According to r²SCAN+rVV10, the reaction SiMe3(NMe2) → SiMe3* + NMe2* (with further changes of bonds; SiMe3(NMe2) = (dimethylamino)trimethylsilane) on hydroxylated hexagonal La2O3(0001), with 10.0 OH per nm² (1.20 nm² cell) (remark: the slab has a lower form; the surface has many forms, and lower ones may exist) has a q_B(reacting La, TS) from Bader charge analysis of 2.11 e, a q_B(reacting O, TS) from Bader charge analysis of -1.42 e, a q_B(reacting Si, TS) from Bader charge analysis of 3.01 e and a q_B(reacting N, TS) from Bader charge analysis of -1.34 e.